Calculated properties

rigid-ion Morse (force field) run on magnesium zinc oxide Mg5Zn2O7 (space group C2/m), +1.5% [010] uniaxial strain finished: energy relative to the unstrained cell = 1.471 meV/atom, uniaxial stress, positive in tension = 3.263 GPa
DFT (PBE) run on CuAu-ordered InGaSb2, -1.2% [100] uniaxial strain finished: energy relative to the unstrained cell = 0.844 meV/atom, uniaxial stress, positive in tension = -0.718 GPa